{"formula": "Co2ZnSn", "sg": "Fm-3m", "case": "+2.4% biaxial strain in the (110) plane, other dimensions held", "xc": "PET-OMat-S (machine-learned potential)", "lowest q = 0 optical phonon frequency ν_opt (minus sign if imaginary) [1/cm]": 140.6}
{"formula": "monoclinic Ge7C", "sg": "Pm", "xc": "MACE-MPA-0 (machine-learned potential)", "lowest q = 0 optical phonon frequency ν_opt (minus sign if imaginary) [1/cm]": 68.47}